crystal & space group & case & method & formation energy [eV] \\
\hline
LiScSe2 & R-3m & neutral Se vacancy, Se-rich & r2SCAN+rVV10 & 4.26 \\
Al₂PdFe₂B₂ & Cmmm & neutral aluminum monovacancy (VAl), Al-rich & r2SCAN meta-GGA & 1.84 \\
NbPdTe5 & Cmcm & neutral Nb vacancy, Nb-rich & r2SCAN+rVV10 & 4.32 \\
Sr2ThSi4O12 & P4/nbm & neutral Sr vacancy, Sr-rich & r2SCAN meta-GGA & 10.59 \\